Calculated properties

Crystal	Space group	Method	Ratio of absorption cross-section to particle volume for a small sphere suspended in water at wavelengths of 400 to 700 nm [μm²/μm³]	Ratio of absorption cross-section to particle volume for a small sphere suspended in water at wavelengths of 700 to 1350 nm [μm²/μm³]
Hf2TiIr3	Immm	r²SCAN	9.4	4.3
NbCoNiGa	F-43m	r²SCAN	8.8	5.0
ScGe	I41/amd	r²SCAN	14	6.1
Sr2PdAuAs2	P-6m2	r²SCAN	16	9.4
Ca3LaAl8	R3m	r²SCAN	15	5.2
LaBiSb	Cmce	r²SCAN+rVV10	17	6.8
TiRhGa2	Cmcm	r²SCAN	13	5.1
Ca2PdSn3	Cm	r²SCAN	15	5.4
Ni2TaAl	P63/mmc	r²SCAN	8.1	4.0
Cu4AuZn8	I4/mmm	r²SCAN	8.8	2.5
Ce3Ni2B2N3	I4/mmm	r²SCAN	19	8.7
Pd4SnSe8	F-43m	r²SCAN	19	10
SrCa2Pt2	Cmc21	r²SCAN	24	8.7
Y8Zn2In	C2/m	r²SCAN	19	5.3
BaMg2NiZn	P4/mmm	r²SCAN	14	7.6
NpRh3Zn2	P-3m1	r²SCAN	12	4.6